DFT results

When Me2NNH2 adsorbed on bare Cu(111) (1.14 intact molecules per nm²) is calculated with vdW-DF2, the shortest interfacial N-Cu bond, adsorbate N to substrate Cu is 2.40 Å.